DFT results

At the harmonic transition-state theory on rev-vdW-DF2 level, the reaction CH₂CHO* + O* → CHCHO* + OH* on the Mo(321) surface (remark: this method missed its lab check on barriers) shows a log10 of the forward rate constant in s⁻¹ at 200 °C, per site at unit coverages of -0.6, a log10 of the forward rate constant in s⁻¹ at 300 °C, per site at unit coverages of 1.8, a log10 of the forward rate constant in s⁻¹ at 400 °C, per site at unit coverages of 3.5 and a log10 of the site-normalized backward rate constant in s⁻¹ at unit coverages, 300 °C of 4.1. At the harmonic transition-state theory on rev-vdW-DF2 level, the elementary step *Ru(tmm)(CO)₂ → *Ru(CO)₂ + *tmm over Ru(10-15) (tmm: trimethylenemethane) (remark: this method missed its lab check on barriers; the saddle is mainly another motion than the bond's breaking) shows a log₁₀ of the forward rate constant kf (s⁻¹) at 200 °C of 10.1, a log₁₀ of the forward rate constant kf (s⁻¹) at 300 °C of 10.6, a log₁₀ of the forward rate constant kf (s⁻¹) at 400 °C of 11.0 and a log10 of the site-normalized backward rate constant in s⁻¹ at unit coverages, 300 °C of 8.8. According to harmonic transition-state theory on optB88-vdW//rev-vdW-DF2, the reaction RhO(hfac)* → Rh(hfac)* + O* on Rh(111) (hfac: hexafluoroacetylacetonate) (remark: the same calculation in rev-vdW-DF2 missed its lab check on barriers) has a log₁₀ of the forward rate constant kf (s⁻¹) at 200 °C of 7.8, a log₁₀ of the forward rate constant kf (s⁻¹) at 300 °C of 8.8, a log₁₀ of the forward rate constant kf (s⁻¹) at 400 °C of 9.5 and a log10 of the site-normalized backward rate constant in s⁻¹ at unit coverages, 300 °C of 9.7. At the harmonic transition-state theory on rev-vdW-DF2 level, the bond scission of adsorbed IrHF₅ that gives IrF₅* and H* on iridium (111) (remark: this method missed its lab check on barriers) shows a log₁₀ of the forward rate constant kf (s⁻¹) at 200 °C of 12.9, a log₁₀ of the forward rate constant kf (s⁻¹) at 300 °C of 13.1, a log₁₀ of the forward rate constant kf (s⁻¹) at 400 °C of 13.1 and a log10 of the site-normalized backward rate constant in s⁻¹ at unit coverages, 300 °C of 7.3.